MoNBr* → MoN* + Br* on the Mo/N-terminated β-Mo2N(001) surface | harmonic transition-state theory on r²SCAN+rVV10//rev-vdW-DF2 (remark: the same calculation in rev-vdW-DF2 missed its lab check on barriers; the saddle has no imaginary mode on a rigid slab) | log10 k_f(200 °C) in s⁻¹ 4.3 | log10 k_f(300 °C) in s⁻¹ 5.8 | log10 k_f(400 °C) in s⁻¹ 6.8 | log10(k_rev/s⁻¹) at 300 °C, per site at unit coverages 9.9
reaction Ru(cyclo[CCHCHCHCH])(Cp)* → Ru(Cp)* + cyclo[CCHCHCHCH]* on Al-terminated RuAl(100) | harmonic transition-state theory on RPBE//rev-vdW-DF2 | log10 k_f(200 °C) in s⁻¹ 7.0 | log10 k_f(300 °C) in s⁻¹ 8.1 | log10 k_f(400 °C) in s⁻¹ 8.8 | log10(k_rev/s⁻¹) at 300 °C, per site at unit coverages 5.4
reaction MoCp(CO)3* → Mo(CO)3* + (Cp)* on Mo(110) | harmonic transition-state theory on optB88-vdW//rev-vdW-DF2 (remark: the same calculation in rev-vdW-DF2 missed its lab check on barriers; DFT didn't follow the whole path) | log10 k_f(200 °C) in s⁻¹ -13.4 | log10 k_f(300 °C) in s⁻¹ -8.8 | log10 k_f(400 °C) in s⁻¹ -5.6 | log10(k_rev/s⁻¹) at 300 °C, per site at unit coverages -6.1
the reaction Rh(cod)(Cp)* → Rh(cyclo[CCH2CH2CHCHCH2CH2CH])(Cp)* + H* on Rh(211), cod: 1,5-cyclooctadiene | harmonic transition-state theory on optB88-vdW//rev-vdW-DF2 (remark: the same calculation in rev-vdW-DF2 missed its lab check on barriers) | log10 k_f(200 °C) in s⁻¹ 9.5 | log10 k_f(300 °C) in s⁻¹ 10.2 | log10 k_f(400 °C) in s⁻¹ 10.6 | log10(k_rev/s⁻¹) at 300 °C, per site at unit coverages -4.4 | log₁₀ of the surface reaction probability per collision from the gas phase at 300 °C 0.0
the reaction CH3C(CH3)NCCH2* → CH3C(CH3)NC* + CH2* on Ni/Si-terminated NiSi(111) | harmonic transition-state theory on optB88-vdW//rev-vdW-DF2 (remark: the same calculation in rev-vdW-DF2 missed its lab check on barriers) | log10 k_f(200 °C) in s⁻¹ 5.5 | log10 k_f(300 °C) in s⁻¹ 6.9 | log10 k_f(400 °C) in s⁻¹ 7.8 | log10(k_rev/s⁻¹) at 300 °C, per site at unit coverages 3.4
O2* dissociation to 2 O* on PF3/Ir(111) at a coverage of 2.9 PF3/nm², in-plane cell area 1.03 nm² | harmonic transition-state theory on optB88-vdW//rev-vdW-DF2 (remark: the same calculation in rev-vdW-DF2 missed its lab check on clean surfaces' barriers) | log10 k_f(200 °C) in s⁻¹ 12.1 | log10 k_f(300 °C) in s⁻¹ 12.3 | log10 k_f(400 °C) in s⁻¹ 12.4 | log10(k_rev/s⁻¹) at 300 °C, per site at unit coverages -7.1
the reaction Ti(NH2)Br3* → Ti(HBr)(NH)Br2* on N/Ti-terminated TiN(100) | harmonic transition-state theory on rev-vdW-DF2 (remark: this method missed its lab check on barriers) | log10 k_f(200 °C) in s⁻¹ -14.1 | log10 k_f(300 °C) in s⁻¹ -9.0 | log10 k_f(400 °C) in s⁻¹ -5.4 | decadic logarithm of the backward rate coefficient in s⁻¹ at 300 °C 9.3
SiBr2Cl2* dissociation into SiBr2Cl* and Cl* on the Si-terminated C49-TiSi2(021) surface (a < c < b) | harmonic transition-state theory on optB88-vdW//rev-vdW-DF2 (remark: the same calculation in rev-vdW-DF2 missed its lab check on barriers) | log10 k_f(200 °C) in s⁻¹ 6.7 | log10 k_f(300 °C) in s⁻¹ 7.7 | log10 k_f(400 °C) in s⁻¹ 8.4 | log10(k_rev/s⁻¹) at 300 °C, per site at unit coverages -2.6 | log₁₀ of the surface reaction probability per collision from the gas phase at 300 °C -5.1
cyclopentadiene dehydrogenation (CpH* → (Cp)* + H*) on Si-terminated NiSi2(111) | harmonic transition-state theory on optB88-vdW//rev-vdW-DF2 (remark: the same calculation in rev-vdW-DF2 missed its lab check on barriers) | log10 k_f(200 °C) in s⁻¹ 2.3 | log10 k_f(300 °C) in s⁻¹ 4.4 | log10 k_f(400 °C) in s⁻¹ 5.9 | log10(k_rev/s⁻¹) at 300 °C, per site at unit coverages 4.6 | log₁₀ of the surface reaction probability per collision from the gas phase at 300 °C -1.5
dissociation of SiHBr3* into SiBr3* and H* on Si-terminated hexagonal MoSi2(10-11) | harmonic transition-state theory on RPBE//rev-vdW-DF2 (remark: DFT didn't follow the whole path; the reactant is unbound in this method, so this means little) | log10 k_f(200 °C) in s⁻¹ 7.1 | log10 k_f(300 °C) in s⁻¹ 8.1 | log10 k_f(400 °C) in s⁻¹ 8.8
reaction AlH2(Me-amd)* → AlH2* + Me-amd* on Al-terminated θ-CuAl2(001), Me-amd: N,N'-dimethylacetamidinate | harmonic transition-state theory on rev-vdW-DF2 (remark: this method missed its lab check on barriers; DFT didn't follow the whole path) | log10 k_f(200 °C) in s⁻¹ 6.7 | log10 k_f(300 °C) in s⁻¹ 8.1 | log10 k_f(400 °C) in s⁻¹ 9.1 | log10(k_rev/s⁻¹) at 300 °C, per site at unit coverages 8.1 | log₁₀ of the surface reaction probability per collision from the gas phase at 300 °C 0.0
dissociation of adsorbed CH3C(CH)NCCH2 into adsorbed CH3CCH and CH2CN on the Si-terminated CoSi2(111) surface | harmonic transition-state theory on RPBE//rev-vdW-DF2 | log10 k_f(200 °C) in s⁻¹ 0.2 | log10 k_f(300 °C) in s⁻¹ 2.4 | log10 k_f(400 °C) in s⁻¹ 3.9 | log10(k_rev/s⁻¹) at 300 °C, per site at unit coverages 2.2
SiFI* dissociation to SiI* + F* on Si-terminated PtSi(011) (cell axes ordered b < a < c) | harmonic transition-state theory on rev-vdW-DF2 (remark: this method missed its lab check on barriers) | log10 k_f(200 °C) in s⁻¹ 6.2 | log10 k_f(300 °C) in s⁻¹ 7.3 | log10 k_f(400 °C) in s⁻¹ 8.0 | log10(k_rev/s⁻¹) at 300 °C, per site at unit coverages 3.1
reaction Zn(C2H5)(dmap)* → Zn(dmap)* + C2H5* on Cu(111), dmap: 1-dimethylamino-2-propoxide | harmonic transition-state theory on rev-vdW-DF2 (remark: this method missed its lab check on barriers) | log10 k_f(200 °C) in s⁻¹ 8.0 | log10 k_f(300 °C) in s⁻¹ 8.7 | log10 k_f(400 °C) in s⁻¹ 9.2 | log10(k_rev/s⁻¹) at 300 °C, per site at unit coverages 9.0 | log₁₀ of the surface reaction probability per collision from the gas phase at 300 °C 0.0
decomposition of surface-bound CH3CH2CH2CH2 to surface-bound CH3CH2CH2CH and hydrogen adatom on Ru(0001) | harmonic transition-state theory on optB88-vdW//rev-vdW-DF2 (remark: the same calculation in rev-vdW-DF2 missed its lab check on barriers) | log10 k_f(200 °C) in s⁻¹ 10.0 | log10 k_f(300 °C) in s⁻¹ 10.5 | log10 k_f(400 °C) in s⁻¹ 10.8 | log10(k_rev/s⁻¹) at 300 °C, per site at unit coverages 6.6
the reaction AlH(CH3)2I* + TiI3* → Ti(CH3)I3* + AlH(CH3)I* on Al-terminated γ-TiAl(110) | harmonic transition-state theory on optB88-vdW//rev-vdW-DF2 (remark: the same calculation in rev-vdW-DF2 missed its lab check on barriers; an adsorbate has partly split; only an estimate, as no saddle converged) | base-10 logarithm of the per-site forward rate constant in s⁻¹ at 200 °C and unit coverages 10.4 | base-10 logarithm of the per-site forward rate constant in s⁻¹ at 300 °C and unit coverages 10.7 | base-10 logarithm of the per-site forward rate constant in s⁻¹ at 400 °C and unit coverages 11.0
decomposition of adsorbed Co(PF3)3 to adsorbed Co(PF3)2 and adsorbed PF3 on Al/Co-terminated CoAl(110) | harmonic transition-state theory on r²SCAN+rVV10//rev-vdW-DF2 (remark: the same calculation in rev-vdW-DF2 missed its lab check on barriers; the program warned about an electronic state; the barrier may be far too high, as the path may not begin at the reactant's lowest pose; only an estimate, as no saddle converged; the slab's lower magnetic state isn't used) | log10 k_f(200 °C) in s⁻¹ 8.1 | log10 k_f(300 °C) in s⁻¹ 8.9 | log10 k_f(400 °C) in s⁻¹ 9.4 | log10(k_rev/s⁻¹) at 300 °C, per site at unit coverages 3.8
elementary step SiClN(CH3)2* + * → SiN(CH3)2* + Cl* on TaSi2(10-12) with Si termination | harmonic transition-state theory on optB88-vdW//rev-vdW-DF2 (remark: the same calculation in rev-vdW-DF2 missed its lab check on barriers) | log10 k_f(200 °C) in s⁻¹ 6.5 | log10 k_f(300 °C) in s⁻¹ 7.8 | log10 k_f(400 °C) in s⁻¹ 8.6 | log10(k_rev/s⁻¹) at 300 °C, per site at unit coverages 5.6
COOH(ads) → CO(ads) + OH(ads) on W(110) | harmonic transition-state theory on rev-vdW-DF2 (remark: this method missed its lab check on barriers) | log10 k_f(200 °C) in s⁻¹ 9.3 | log10 k_f(300 °C) in s⁻¹ 9.9 | log10 k_f(400 °C) in s⁻¹ 10.4 | log10(k_rev/s⁻¹) at 300 °C, per site at unit coverages -0.3
decomposition of adsorbed Al(C2H5)I to adsorbed AlI and adsorbed C2H5 on Al/Sc-terminated Al3Sc(111) | harmonic transition-state theory on r²SCAN+rVV10//rev-vdW-DF2 (remark: the same calculation in rev-vdW-DF2 missed its lab check on barriers) | log10 k_f(200 °C) in s⁻¹ 0.4 | log10 k_f(300 °C) in s⁻¹ 2.4 | log10 k_f(400 °C) in s⁻¹ 3.8 | log10(k_rev/s⁻¹) at 300 °C, per site at unit coverages 4.9
the reaction CH3CH2CH2CH* → CH3CH2CH2C* + H* on Ni(111) | harmonic transition-state theory on rev-vdW-DF2 (remark: this method missed its lab check on barriers) | log10 k_f(200 °C) in s⁻¹ 12.4 | log10 k_f(300 °C) in s⁻¹ 12.6 | log10 k_f(400 °C) in s⁻¹ 12.7 | log10(k_rev/s⁻¹) at 300 °C, per site at unit coverages 6.5
decomposition of surface-bound CH2CHCH to surface-bound CHCHCH and hydrogen adatom on Co(0001) | harmonic transition-state theory on r²SCAN+rVV10//rev-vdW-DF2 (remark: the same calculation in rev-vdW-DF2 missed its lab check on barriers) | log10 k_f(200 °C) in s⁻¹ 7.8 | log10 k_f(300 °C) in s⁻¹ 8.8 | log10 k_f(400 °C) in s⁻¹ 9.5 | log10(k_rev/s⁻¹) at 300 °C, per site at unit coverages 8.2
the reaction CH2C* + O* → CHC* + OH* on Pt(111) | harmonic transition-state theory on r²SCAN+rVV10//rev-vdW-DF2 (remark: the same calculation in rev-vdW-DF2 missed its lab check on barriers) | base-10 logarithm of the per-site forward rate constant in s⁻¹ at 200 °C and unit coverages -2.6 | base-10 logarithm of the per-site forward rate constant in s⁻¹ at 300 °C and unit coverages 0.2 | base-10 logarithm of the per-site forward rate constant in s⁻¹ at 400 °C and unit coverages 2.2 | log10(k_rev/s⁻¹) at 300 °C, per site at unit coverages 7.1
the reaction CH3C(CH2)CH3* → CH3C(CH2)CH2* + H* on Al/Ni-terminated NiAl(110) | harmonic transition-state theory on r²SCAN+rVV10//rev-vdW-DF2 (remark: the same calculation in rev-vdW-DF2 missed its lab check on barriers) | log10 k_f(200 °C) in s⁻¹ 3.3 | log10 k_f(300 °C) in s⁻¹ 4.8 | log10 k_f(400 °C) in s⁻¹ 5.9 | log10(k_rev/s⁻¹) at 300 °C, per site at unit coverages 6.7 | log₁₀ of the surface reaction probability per collision from the gas phase at 300 °C -6.4